We ran LAK on r2SCAN geometries on an O atom (bonded to 2 In, 1 Ga and 1 Zn; to 1 In, 1 Ga and 1 Zn without the defect; 2.35 Å from the defect) at interstitial H (charge -1; as H on metal; nearest metals Zn at 1.7 Å, Ga at 1.8 Å, Zn at 2.2 Å, Ga at 2.9 Å and Ga at 3.1 Å) in low-density a-InGaZnO4 (ρ = 5.53 g/cm³) (remark: such values missed their lab check; a learned potential made the glass; usually not the lowest form at this charge) and found that its ¹⁷O quadrupolar coupling constant C_Q is 4.88 MHz.